Simulation summary

We ran DFT-PBEsol on zb-AlN:Sr,Ge with Sr on 8.33% and Ge on 8.33% of cation sites (zero pressure, one Al40Sr4Ge4N48 SQS) (remark: not checked against measurements) and found that its a lattice parameter is 4.472 angstrom. Measurements on MgAl2O4 (Fd-3m) find a = 8.084 Å (spinel, sample treated at 2100 C). When MgAl2O4 (magnesium aluminum oxide) [Fd-3m, No. 227] (spinel-type structure) is calculated with DFT-r2SCAN, the unit-cell parameter a is 8.077 angstrom. When Si-doped wurtzite Zn0.67Mg0.33O with Si on 4.17% of cation sites and charge-compensating vacancies on 4.17% of cation sites (zero pressure, one Zn28Mg16Si2O48 SQS) is calculated with DFT (LDA) (remark: not checked against measurements), the a lattice parameter is 3.201 angstrom and the lattice constant c is 5.085 angstrom. We ran DFT-r2SCAN on layered hexagonal (held flat) Al0.67Sc0.33N with Ca on 4.17% of the cation sites and Hf on 4.17% of the cation sites (stress-free, one quasi-random Al28Sc16Hf2Ca2N48 cell) (remark: not checked against measurements) and found that its a lattice parameter is 3.486 angstrom and its lattice constant c is 4.336 angstrom.